Computed values

Q: What does r2SCAN+U give for MnVO$_4$ (Imma)?
A: The formation energy is -2.20 eV per atom.

Task: estimate the r2SCAN+rVV10 result for the (3 0 $\bar{1}$) Mg$_2$Sn$_2$AsP$_3$ surface (C2).
Answer: ionization energy 5.36 eV

Task: estimate the DFT-r2SCAN result for interstitial H in Hf3Zr6O (Cmc21).
Answer: binding energy of one added H atom 0.61 eV, volume that one added H atom takes up 3.0 Å³ and change of the cell's net moment with one H atom added 0.00 μB

Q: What does HSE06 fit to orders, Monte Carlo give for SnV$_2$O$_6$ (P4$_2$/mnm) (transition: Curie)?
A: The Curie temperature by the fit to orders in HSE06 is 12 K.

Q: What does DFT-r2SCAN give for the (0 1 0) double perovskite Sr$_2$LuNbO$_6$ surface?
A: The surface energy is 1.28 J/m².

Task: estimate the r2SCAN+rVV10 result for the (1 0 0) Sc$_2$Al$_3$ surface (Fdd2).
Answer: surface energy 1.56 J/m²

Q: What does DFT-r2SCAN give for tetragonal LaVO$_4$?
A: The mean surface energy of the equilibrium shape is 0.647 J/m², the share of the equilibrium shape on its main form of face is 69 %, the flatness of the equilibrium shape is 1, the elongation of the equilibrium shape is 1.88, the sphericity of the equilibrium shape is 0.83 and the formation energy of a 5 nm particle is -3.197 eV per atom.

Q: What does r2SCAN+rVV10 give for interstitial P in Ga2SiTe (I-42d)?
A: The volume that one added P atom takes up is 20.3 Å³ and the change of the cell's net moment with one P atom added is 1 μB.